formula; system; method; remark; result
C in the Σ5 (001) twist grain boundary of FCC Rh; A = 0.72 nm² per solute; r²SCAN; not checked against measurements; free surface segregation energy E_seg (bulk Rh interstitial reference, most stable site on either fracture surface, exothermic negative) -1.61 eV
carbon at the coincidence-lattice interface of rhodium (111) with the titanium-terminated (111) face of TiN; area per solute 1.00 nm², supercell with 16:13 surface cells, rotation angle 13.9°, in-plane strains in TiN of -0.4% and -0.4%; r²SCAN; "not checked against measurements; an idealized interface, with no sites tried inside the TiN; the conductor would break within itself first"; E_seg^FS, interstitial solute from bulk Rh to the Rh fracture surface (negative = bound) -0.79 eV
C at the coincidence interface of Rh(111) with β-Si3N4(0001); one solute atom per 1.56 nm², matched at 25:3 surface cells, rotated by 30°, Si3N4 strained by 2% and 2%; r²SCAN; "not checked against measurements; an idealized interface, with no sites tried inside the Si3N4; the host has moments that may be an artifact"; E_seg^FS, interstitial solute from bulk Rh to the Rh fracture surface (negative = bound) -0.80 eV
O at the Rh(111)/TaN(0001) coincidence interface with Ta-terminated WC-type TaN; area per solute 1.00 nm², supercell with 16:13 surface cells, rotation angle 13.9°, in-plane strains in TaN of 1.5% and 1.5%; r²SCAN; "not checked against measurements; an idealized interface, with no sites tried inside the TaN; the host has moments that may be an artifact; the conductor would break within itself first"; E_seg^FS, interstitial solute from bulk Rh to the TaN fracture surface (negative = bound) -6.76 eV